Computed values

LaRuGe (space group P4/nmm)
functional: r²SCAN
E_surf for the lowest-energy termination of the most easily formed face: 0.42 J m-2
Φ (lowest-energy face, lowest-energy termination): 2.21 eV